Simulation summary

- Heusler Co2VAl, (110) surface plane: PET-MAD, on structures that it relaxed and DFT didn't (remark: on (110), N next to V, H to Co and V) NH3 dissociation barrier starting from the gas-phase molecule, with energies and relaxed structures from a machine-learned interatomic potential 0.26 eV, MLIP activation barrier E_a for dissociation of adsorbed NH3 at MLIP-optimized geometries 1.08 eV, E_TS for NH3 dissociation (relaxed and evaluated with an ML potential) 0.262 eV